{"formula": "CGe4Si3 (010) surface", "sg": "Cm, #8", "case": "5.6 Å thick film", "xc": "PET-OMat-S (machine-learned potential)", "remark": "doubtful: the cells may differ in a second way, such as a distortion that only some of them made, so their differences needn't come from the stated change", "surface energy [J/m2]": 0.79}
{"formula": "Ir2GeSi", "sg": "P21", "case": "(100) surface, 14.5 Å film", "xc": "GGA-PBE", "surface energy [J/m2]": 0.97}
{"formula": "orthorhombic strontium zirconium oxide (100) surface", "sg": "Pnma, #62", "case": "5.8 Å thick film", "xc": "PET-MAD-S 1.6 (machine-learned potential)", "surface energy [J/m2]": 1.24}
{"formula": "SnS (tin(II) sulfide)", "sg": "Pnma, #62", "case": "(010) slab, 8.0 Å thick film", "xc": "CHGNet 0.3.0 (machine-learned potential)", "surface energy [J/m2]": 0.12}
{"formula": "ScNbO4", "sg": "Pmn21", "case": "(100) surface, 10.2 Å film", "xc": "GGA-PBEsol", "surface energy [J/m2]": 1.04}
{"formula": "Sc2Pt", "sg": "Pnma", "case": "(001) surface, 4.1 Å film", "xc": "GGA-PBE", "surface energy [J/m2]": 1.09}
{"formula": "rhombohedral lanthanum aluminum oxide (11-20) surface", "case": "5.4 Å thick film", "xc": "GGA-PBE", "surface energy [J/m2]": 1.05}
{"formula": "Be2Cd3S4Te (100) surface", "sg": "I-4m2, #119", "case": "3.9 Å thick film", "xc": "PET-OMAD-S (machine-learned potential)", "surface energy [J/m2]": 0.30}
{"formula": "Al3GaSb4 (11-20) surface", "sg": "R3m, #160", "case": "4.4 Å thick film", "xc": "GGA-PBE", "surface energy [J/m2]": 0.43}
{"formula": "CoCu (10-10) surface", "sg": "P63/mmc, #194", "case": "4.3 Å thick film", "xc": "SevenNet-0 (machine-learned potential)", "surface energy [J/m2]": 1.69}
{"formula": "C2HfZr (10-10) surface", "sg": "R-3m, #166", "case": "5.7 Å thick film", "xc": "GGA-PBEsol", "surface energy [J/m2]": 4.04}
{"formula": "PdSn4", "sg": "Ccce", "case": "(110) surface, 8.6 Å film", "xc": "r2SCAN meta-GGA", "surface energy [J/m2]": 0.52}
{"formula": "Ni3Sn2 (001) surface", "sg": "Pnma, #62", "case": "12.3 Å thick film", "xc": "PW91", "remark": "doubtful: it includes the strain energy of another functional's geometry", "surface energy [J/m2]": 1.31}
{"formula": "Mn3Sn (0001) surface", "sg": "P63/mmc, #194", "case": "8.6 Å thick film", "xc": "GGA-PBE", "surface energy [J/m2]": 1.50}
{"formula": "wurtzite indium(III) nitride (10-10) surface", "case": "12.4 Å thick film", "xc": "r2SCAN meta-GGA", "surface energy [J/m2]": 1.44}
{"formula": "ilmenite-type lithium metaarsenate (11-20) surface", "sg": "R-3, #148", "case": "9.6 Å thick film", "xc": "CHGNet 0.3.0 (machine-learned potential)", "surface energy [J/m2]": 0.65}
{"formula": "Mn2Fe3", "sg": "Immm", "case": "(001) surface, 18.8 Å film", "xc": "GGA-PBE", "remark": "doubtful", "surface energy [J/m2]": 2.93}
{"formula": "Al3Rh (111) surface", "sg": "Pm-3m, #221", "case": "8.9 Å thick film", "xc": "DFT-LDA", "remark": "doubtful: it includes the strain energy of another functional's geometry", "surface energy [J/m2]": 0.92}
{"formula": "Cd5S2SeTe2", "sg": "R3m", "case": "(11-20) surface, 8.7 Å film", "xc": "PET-MAD-S 1.6 (machine-learned potential)", "surface energy [J/m2]": 0.28}
{"formula": "NbAl", "sg": "Cmmm", "case": "(010) surface, 19.3 Å film", "xc": "PET-OMat-S (machine-learned potential)", "surface energy [J/m2]": 1.59}
{"formula": "Co (cobalt metal)", "sg": "Fm-3m, #225", "case": "(111) slab, 10.0 Å thick film", "xc": "MEAM (force field)", "surface energy [J/m2]": 1.92, "experimental value": "Co (Fm-3m): mean surface energy = 2.282 J/m² (high temperature, near melting point)"}
{"formula": "MoTa2W (010) surface", "sg": "Immm, #71", "case": "9.2 Å thick film", "xc": "GGA-PBEsol", "surface energy [J/m2]": 2.87}
{"formula": "Ni2Si", "sg": "Pnma", "case": "(100) surface, 7.4 Å film", "xc": "GGA-PBEsol", "surface energy [J/m2]": 2.14}
{"formula": "stishovite (silicon dioxide)", "case": "(110) slab, 14.8 Å thick film", "xc": "GGA-PBEsol", "surface energy [J/m2]": 1.35, "experimental value": "SiO2 (phase not stated): mean surface energy = 0.287 J/m²"}
{"formula": "Mo4W (010) surface", "sg": "Fmmm, #69", "case": "8.8 Å thick film", "xc": "EAM (force field)", "surface energy [J/m2]": 2.24}
{"formula": "AuNi (110) surface", "sg": "P4/mmm, #123", "case": "4.2 Å thick film", "xc": "PET-OMat-S (machine-learned potential)", "surface energy [J/m2]": 1.34}
{"formula": "B3As2Sb", "sg": "Imm2", "case": "(100) surface, 5.2 Å film", "xc": "MACE-MPA-0 (machine-learned potential)", "surface energy [J/m2]": 0.83}
{"formula": "NaNbSe2", "sg": "P63/mmc", "case": "(11-20) surface, 3.5 Å film", "xc": "PET-OMAD-S+D3(BJ) (machine-learned potential)", "surface energy [J/m2]": 1.31}
{"formula": "As4GaIn4P (11-20) surface", "sg": "R3m, #160", "case": "4.2 Å thick film", "xc": "GGA-PBEsol", "surface energy [J/m2]": 0.47}
{"formula": "MnSe2 (manganese diselenide)", "sg": "Pa-3, #205", "case": "(001) slab, 8.7 Å thick film", "xc": "GGA-PBEsol", "remark": "not the ground state", "surface energy [J/m2]": 0.73}
{"formula": "Cd2HgMg2Se4Te (100) surface", "sg": "C2, #5", "case": "19.4 Å thick film", "xc": "optB88-vdW", "remark": "doubtful: it includes the strain energy of another functional's geometry", "surface energy [J/m2]": 0.79}
{"formula": "HfSiSe (hafnium silicon selenide)", "sg": "P4/nmm, #129", "case": "(100) slab, 3.6 Å thick film", "xc": "r2SCAN meta-GGA", "remark": "doubtful: it includes the strain energy of another functional's geometry", "surface energy [J/m2]": 1.33}